Computed values

V2Si5C7 (R3m) by r2SCAN -> calculated density 3.611 g/cm^3, mean distance to the closest neighbouring atom 1.895 Å, lattice constant a 3.095 Å, c 54.27 Å, ⟨dNN⟩ (V site, 4-fold coordination) 1.962 Å